DFT results

HSE06 predicts that Au2 Ge1 O4 Sr1 (I222) (-3% [010] uniaxial strain) has a longest Au–neighbour distance in the first coordination sphere of 2.060 angstrom and a mean ε_trans of 0.851 %.
v2-sregTM gives La2MoO2 (I4/mmm) (remark: doubtful: a missing or small moment may come from starting with too little spin, or none) a near-Fermi-level density of states (DOS, window half-width ≈ 0.2 eV) of 1.257 states/eV per atom.
RPA@r²SCAN predicts that C1 W1 (P6_3/mmc) has a total energy with respect to the WC structure type of 222.2 meV atom⁻¹.
vdW-DF2 predicts that Br2 Cd1 I4 In1 Rb1 (C2) ((001)-plane biaxial strain: -1.5%) has a total energy per atom referenced to zero strain of 1.480 meV atom⁻¹ and an average in-plane normal stress (+ tensile, − compressive) of -0.347 GPa.
r²SCAN+D3(BJ) predicts that C5H5FIN (P2_1/m) (at 3 GPa) (remark: doubtful) has a direction-averaged hole mass m_h (harmonic mean) of 1.461 m₀.
PBEsol+DMFT gives Co1 Mn1 Ni2 Pd2 (P2/m) a highest long-lived on-site d-electron moment in the paramagnetic (PM) phase of 3.623 μ_B and a largest unscreened (instantaneous) d-shell local moment of 3.768 μ_B.
DD-RSH-CAM predicts that ordered Sn0.75Si0.25O2 (I-42m) (fixed Zr3SiO8 cell) has a theoretical direct band gap of 4.183 eV.
MACE-MPA-0 (machine-learned potential) gives N2 Se2 Sr5 (C2/m) ((001)-plane biaxial strain: +3%) a V/N of 28.3 Å3/atom.
HSE06+D3(BJ) gives ordered CrS1.5Se0.5 (P3m1) ((0001)-plane biaxial strain: -0.5%) a theoretical bandgap of 0.74 eV.
PBEsol+DMFT predicts that H4MnAs3NS6 (R3) (+2.25% biaxial strain in the (0001) plane) has a highest long-lived on-site d-electron moment in the paramagnetic (PM) phase of 4.818 μ_B and a largest unscreened (instantaneous) d-shell local moment of 4.837 μ_B.
PBEsol predicts that Hg6 Pb1 Se8 Zn1 (Pm) has a formation energy per atom of -0.24 eV/atom.
LDA gives La4 P1 Sn1 Te2 (P2/m) a V/N of 31.2 Å3/atom.
PET-OMat-S (machine-learned potential) gives C4 Mo1 Nb2 Ta1 (Cm) (shear strain of +5.4% between the [100] and [010] directions) a total energy per atom referenced to zero strain of 21.66 meV atom⁻¹ and a shear stress σ_s of 11.30 GPa.
PBEsol predicts that K2 Nb1 S4 V1 (P-6m2) has a compression modulus of 77 GPa.
LDA predicts that Al5 Cu1 Ti4 (P4/mmm) (shear strain of +2.25% between the [001] and [110] directions) has a near-Fermi-level density of states (DOS, window half-width ≈ 0.2 eV) of 0.731 states/eV per atom, a total energy per atom referenced to zero strain of 2.871 meV atom⁻¹ and a shear stress σ_s of 2.779 GPa.
optPBE-vdW gives ZnAlPSe (R3m) an electron effective mass m* of 0.14 m₀.
PBEsol gives Al3 Cu2 Ir1 (P-3m1) a formation energy per atom of -0.49 eV/atom.
PBEsol gives Cl6 Cs2 Na1 Sc1 (P4/mmm) (ordered, space group P4/mmm, 67% unlike pairs) an energy relative to the ordered Fm-3m structure of 35.59 meV atom⁻¹.
LDA predicts that Al1 In1 Te3 (Pm-3m) has a theoretical bandgap of 0.00 eV.
r2SCAN predicts that B1 C1 Cr4 (P4/mbm) has an a-axis length of 5.033 angstrom, a unit-cell edge length c of 8.544 angstrom, a density ρ of 7.082 g/cm^3 and a mean nearest-neighbor separation of 2.103 angstrom.
r²SCAN+D3(BJ) predicts that As1 P3 (R3m) ((0001)-plane biaxial strain: -0.75%) has a strain component in the direction normal to (0001) of 10.36 %.
MACE-MPA-0 (machine-learned potential) gives HfTe3 (P4/nmm) a formation energy per atom of -0.29 eV/atom.
r2SCAN predicts that Hg3 Se4 Te2 Zn3 (P3m1) (-1.5% [0001] uniaxial strain) has a total energy per atom referenced to zero strain of 1.479 meV atom⁻¹ and an axial stress under uniaxial loading (tensile positive) of -1.093 GPa.
PBEsol gives Eu2 O2 Se1 (P-3m1) a V/N of 18.0 Å3/atom.